{"compound": "In2PSb", "space_group": "Pm", "system": "neutral P vacancy (site 2 of 3), 24-atom cell", "method": "DFT-HSE06", "remark": "doubtful", "net spin magnetisation per cell [Bohr magnetons]": 0.000, "largest local magnetic moment (spin contribution) [Bohr magnetons]": 0.000}